Crystal & System & Method & Remark & Result \\
\hline
V_O near the Al2O3/Si(001) interface & 5.4 Å into the amorphous Al2O3 from interface 1, the upper (001) face of Si against Al2O3, at a site bonded to 4 Al & HSE06 hybrid DFT & one site in one model; a metastable level; this method missed its lab check & defect level (+1/0) above EV of silicon 1.06 eV; CTL (+1/0) depth below the Si CBM 0.07 eV; Et − Ev (+1/0), a-Al2O3 3.68 eV; CTL (+1/0) depth below the a-Al2O3 CBM 1.76 eV \\
interstitial H near the Si(001)/Si3N4 interface & 0.3 Å into the Si from interface 2, bonded to 1 N at charge +1, bonded to 1 N at charge -1 & HSE06 hybrid DFT & one site in one model; one charge is only metastable; the H stays a proton, with its electrons on the stack's own atoms; this method missed its lab check & defect level (0/-1) above EV of silicon 1.19 eV; CTL (0/-1) depth below the Si CBM -0.07 eV; Et − Ev (0/-1), a-Si3N4 2.63 eV; CTL (0/-1) depth below the a-Si3N4 CBM 1.82 eV \\